{"compound": "the gas-phase dissociative ionization e⁻ + ZnI2 → ZnI⁺ + I + 2 e⁻", "method": "B2GP-PLYP-D3(BJ)//ωB97X-D3(BJ)", "remark": "not checked against measurements", "thermodynamic threshold energy at 0 K [eV]": 11.43}
{"compound": "the gas-phase ion-pair formation e⁻ + HfCl2(OH) → HfCl(OH)⁺ + Cl⁻ + e⁻", "method": "ωB97M-V//ωB97X-D3(BJ)", "remark": "not checked against measurements", "thermodynamic threshold energy at 0 K [eV]": 8.63}
{"compound": "Br⁻ formation from gaseous GeOBr by electron-induced ion-pair dissociation, leaving GeO⁺", "method": "PBE0-D3(BJ)//ωB97X-D3(BJ)", "remark": "not checked against measurements", "thermodynamic threshold energy at 0 K [eV]": 8.55}
{"compound": "the gas-phase dissociative electron attachment e⁻ + SiHFClI → SiFClI⁻ + H", "method": "PBE0-D3(BJ)//ωB97X-D3(BJ)", "remark": "not checked against measurements", "thermodynamic threshold energy at 0 K [eV]": 0.78}
{"compound": "gas-phase ion-pair formation e⁻ + MoO2Cl(OMe) → MoO2(OMe)⁺ + Cl⁻ + e⁻", "method": "PBE0-D3(BJ)//ωB97X-D3(BJ)", "remark": "not checked against measurements", "thermodynamic threshold energy at 0 K [eV]": 9.38}
{"compound": "gas-phase reaction e + Ir(SiH3)(CO)4 → SiH3⁺ + Ir(CO)4 + 2e", "method": "PBE0-D3(BJ)//ωB97X-D3(BJ)", "remark": "not checked against measurements", "thermodynamic threshold energy at 0 K [eV]": 11.04}
{"compound": "gas-phase ion-pair formation e⁻ + TaO(OMe)3 → Ta(OMe)3⁺ + O⁻ + e⁻", "method": "ωB97M-V//ωB97X-D3(BJ)", "remark": "not checked against measurements", "thermodynamic threshold energy at 0 K [eV]": 12.09}
{"compound": "gas-phase dissociative electron attachment e⁻ + AlH(iPr) → Al(iPr) + H⁻", "method": "r2SCAN-D4//ωB97X-D3(BJ)", "remark": "not checked against measurements", "thermodynamic threshold energy at 0 K [eV]": 1.57}
{"compound": "Br⁻ formation from gaseous WBr3 by electron-induced ion-pair dissociation, leaving WBr2⁺", "method": "r2SCAN-D4//ωB97X-D3(BJ)", "remark": "not checked against measurements", "thermodynamic threshold energy at 0 K [eV]": 8.32}
{"compound": "the gas-phase dissociative electron attachment e⁻ + SiFClBrI → SiFBrI⁻ + Cl", "method": "B2GP-PLYP-D3(BJ)//ωB97X-D3(BJ)", "remark": "not checked against measurements", "thermodynamic threshold energy at 0 K [eV]": 1.56}
{"compound": "gas-phase dissociative electron attachment e⁻ + HMe-amd → CH3NCCH3⁻ + NHMe", "system": "parent molecule: N,N'-dimethylacetamidine", "method": "r2SCAN-D4//ωB97X-D3(BJ)", "remark": "not checked against measurements", "thermodynamic threshold energy at 0 K [eV]": 3.21}
{"compound": "gas-phase dissociative electron attachment e⁻ + InMe2Br → InMeBr⁻ + CH3", "method": "ωB97M-V//ωB97X-D3(BJ)", "remark": "not checked against measurements", "thermodynamic threshold energy at 0 K [eV]": 0.51}
{"compound": "gas-phase dissociative electron attachment e⁻ + nBuOH → nBu + OH⁻", "system": "parent molecule: 1-butanol", "method": "PBE0-D3(BJ)//ωB97X-D3(BJ)", "remark": "not checked against measurements", "thermodynamic threshold energy at 0 K [eV]": 2.27}
{"compound": "NbF5⁻ formation through loss of neutral CO in DEA to gaseous NbF5(CO)", "method": "B2GP-PLYP-D3(BJ)//ωB97X-D3(BJ)", "remark": "not checked against measurements", "thermodynamic threshold energy at 0 K [eV]": -1.49}
{"compound": "dissociative ionization of gaseous TaHF4 into TaHF3 + F⁺ + 2 e⁻ by electron impact", "method": "CCSD(T)//ωB97X-D3(BJ)", "remark": "not checked against measurements", "thermodynamic threshold energy at 0 K [eV]": 23.40}
{"compound": "dissociative ionization of gaseous GeO(OH) into Ge(OH) + O⁺ + 2 e⁻ by electron impact", "method": "ωB97M-V//ωB97X-D3(BJ)", "remark": "not checked against measurements", "thermodynamic threshold energy at 0 K [eV]": 17.82}
{"compound": "gas-phase dissociative electron attachment e⁻ + SiH(OEt)2 → SiH(OEt)⁻ + OEt", "method": "PBE0-D3(BJ)//ωB97X-D3(BJ)", "remark": "not checked against measurements; a structure keeps a stray imaginary mode", "thermodynamic threshold energy at 0 K [eV]": 2.77}
{"compound": "reaction Mg(SH)2(g) + e⁻ → Mg(SH)⁺(g) + SH(g) + 2e⁻", "method": "CCSD(T)//ωB97X-D3(BJ)", "remark": "not checked against measurements", "thermodynamic threshold energy at 0 K [eV]": 10.85}
{"compound": "gas-phase dissociative electron attachment e⁻ + Et2S → CH3CHSCH2CH3⁻ + H", "system": "parent molecule: diethyl sulfide", "method": "r2SCAN-D4//ωB97X-D3(BJ)", "remark": "not checked against measurements", "thermodynamic threshold energy at 0 K [eV]": 3.31}
{"compound": "the gas-phase dissociative electron attachment e⁻ + ZnBrI → ZnBr⁻ + I", "method": "r2SCAN-D4//ωB97X-D3(BJ)", "remark": "not checked against measurements", "thermodynamic threshold energy at 0 K [eV]": 1.08}
{"compound": "gas-phase dissociative electron attachment e⁻ + Fe(OH)(Me-amd) → Fe(OH)⁻ + Me-amd", "system": "Me-amd: N,N'-dimethylacetamidinato", "method": "PBE0-D3(BJ)//ωB97X-D3(BJ)", "remark": "not checked against measurements", "thermodynamic threshold energy at 0 K [eV]": 2.85}
{"compound": "the gas-phase dissociative ionization e⁻ + SiH3(OH) → SiH2(OH) + H⁺ + 2 e⁻", "method": "B2GP-PLYP-D3(BJ)//ωB97X-D3(BJ)", "remark": "not checked against measurements", "thermodynamic threshold energy at 0 K [eV]": 17.43}
{"compound": "F⁻ formation from gaseous ZnHF by electron-induced ion-pair dissociation, leaving ZnH⁺", "method": "B2GP-PLYP-D3(BJ)//ωB97X-D3(BJ)", "remark": "not checked against measurements", "thermodynamic threshold energy at 0 K [eV]": 9.98}
{"compound": "gas-phase dissociative electron attachment e⁻ + RuCpH(CO)2 → RuH(CO)2⁻ + Cp", "method": "PBE0-D3(BJ)//ωB97X-D3(BJ)", "remark": "not checked against measurements", "thermodynamic threshold energy at 0 K [eV]": 2.81}